Crystal; Space group; System; Theory; Remark; Result
Pt(CH3)2(cod)(g) + SiH(CH3)3(g) → PtH(CH3)(cod)(g) + Si(CH3)4(g); -; cod: 1,5-cyclooctadiene; ωB97M-V//ωB97X-D3(BJ); not checked against measurements; "ΔHr(T = 298 K) -43.4 kJ/mol; Gibbs free energy of reaction at 100 °C and 1 bar -42.8 kJ/mol; Gibbs free energy of reaction at 200 °C and 1 bar -42.8 kJ/mol; Gibbs free energy of reaction at 300 °C and 1 bar -42.8 kJ/mol; Gibbs free energy of reaction at 400 °C and 1 bar -42.8 kJ/mol"
GaAs (gallium arsenide); F-43m, cubic; As-site N at a perfect 60° dislocation with As core, Burgers vector 1/2⟨110⟩, line along ⟨110⟩, glide plane (111), core structure: glide set, with a 5/7 ring and a single period, one defect per 16.0 Å of line; DFT (r2SCAN); -; "distance between nitrogen and its closest atom in the bulk, charge 0 2.07 Å; q_Löwdin(N), bulk, defect charge 0 -0.71 e; V_rel in bulk (charge state 0) -29.3 Å3"
(0001) face of ruthenium with 25% of its hcp hollows filled by oxygen in a 2×2 superstructure; -; "F atom (bonded to Ti, and to Ru of the surface; one of 2 alike) of intact adsorbed TiF4, surface coverage 0.99 nm⁻²"; PBEsol ΔSCF on r²SCAN+rVV10 geometries; "its lab check passed, but had no case like this; a bond of the surface opens"; F 1s core-level binding energy relative to EF (calibrated against one experimental peak) 683.78 eV
BN in the cubic F-43m structure with 3.12% of the N atoms replaced by S (2.7×10²¹ cm⁻³); -; periodically repeated neutral dopants, lattice constants fixed at the undoped r2SCAN values, no SOC; LAK on r²SCAN geometries; the same calculation in HSE06 missed its lab check; "computed band gap change of the undoped host at the same electron concentration in a jellium background -0.047 eV; Drude effective mass of the pure host with as many conduction electrons on a homogeneous positive background 0.448 m0; unscreened plasma energy ħω_p of the undoped host at the same electron density in jellium 2.86 eV"
F-covered cubic TaN(100) at a coverage of 7.8 F atoms/nm², starting from the clean surface; -; removal of one surface atom as TaF5(g), surface area of 0.77 nm² per cell; RPBE//r²SCAN+rVV10; "not checked against measurements; an upper bound; r2SCAN+rVV10's magnetism here may be an artefact; the starting surface has a lower form"; lowest-energy removal cost among the sites examined, any ligands taken off the surface 2.21 eV
an O vacancy near the interface of amorphous La2O3 on amorphous SiO2; -; 2.4 Å into the amorphous La2O3 from interface 1, total charge 0, reaction: the O vacancy + H2 → 2 H on its cations; hybrid DFT (HSE06); "one path at one site in one model; a doubtful saddle; no saddle lies above both ends; a lower spin state wasn't relaxed; not checked against measurements"; energy of the transition state relative to the final state 1.74 eV
intact Si–O bond near the interface between Si4O5N2 and Si(001); -; 1.4 Å into the amorphous Si4O5N2 from interface 1, total charge 0, reaction: among the atoms of Si-O + HF, a step that breaks F-H and forms Si-F and O-H; r²SCAN+rVV10; "one path at one site in one model; a more direct path may be much lower; not checked against measurements"; energy at the top of the minimum-energy path relative to the unreacted neutral site and isolated HF 1.18 eV
Cu replacing Si at the coincidence interface between tetragonal MoSi2 (110) and body-centred cubic Ta (110); -; 1 solute per 1.06 nm², 3:7 surface unit cell match, twist angle 24.7°, Ta strain 1.4% and -3.1%; DFT (r2SCAN); "this method missed its lab check; an idealized interface, with no sites tried inside the Ta; the conductor would break within itself first"; "ΔW_sep per solute atom (Rice-Wang), solute on the MoSi2 fracture surface, negative for embrittlement -0.69 eV; solute-induced change in the work of separation per unit area, with the solute left on the MoSi2 fracture surface -0.10 J m-2"
oxygen vacancy in amorphous mixed In–Ga oxide, metal ratio In:Ga = 2:1; -; 29 sampled electron trap sites, EF at the CBM; DFT (r2SCAN); "a learned potential made the glass; not checked against measurements"; "share of sites most stable in charge state +2 97 %; share of sites most stable in charge state 0 3 %"
wurtzite AlN; P63mc; As on Al's site, charge +1, spin 1/2, about Cs symmetry, nucleus: Al with 4 N at 1.88 to 1.90 Å, 8.01 Å from the atom with the most spin, mean of 2 alike; hybrid DFT (HSE06); "this charge is never the stable one; rough, as it's sensitive to the k-mesh; the isotropic part lacks core polarization"; "²⁷Al isotropic hyperfine coupling constant 5.80 MHz; axial part b of the aluminum-27 hyperfine interaction (A∥ = A_iso + 2b) 0.28 MHz"
monoclinic ZrO2; P21/c; Ir on Zr's site, charge 0, spin 1/2, about C1 symmetry, nucleus: Ir with 6 O at 1.94 to 2.12 Å, part of the defect and with the most spin; r²SCAN on HSE06 geometries; "transition-metal guests' couplings missed their lab check; the orbital term is left out, and may be large; the isotropic part lacks core polarization; in a test radical the isotropic part was over 25% off the all-electron value"; anisotropic ¹⁹³Ir hyperfine constant b (A∥ = a + 2b) -18.1 MHz
reaction Rh(EtCp)(cod)* → Rh(cod)* + (EtCp)* on Rh(111) precovered with 7.6 O per nm²; -; 1.57 nm² cell, cod: 1,5-cyclooctadiene; optB88-vdW//rev-vdW-DF2; "the same calculation in rev-vdW-DF2 missed its lab check on clean surfaces' barriers; includes a transfer of charge that depends on the cell, and is probably overstated; the layer has a lower arrangement that the search missed; the layer rearranges into a higher form than its reference, and a lower one may exist; the search may have missed a lower arrangement of the layer; the saddle is mainly another motion than the bond's breaking"; reaction barrier measured from the adsorbed reactant 1.42 eV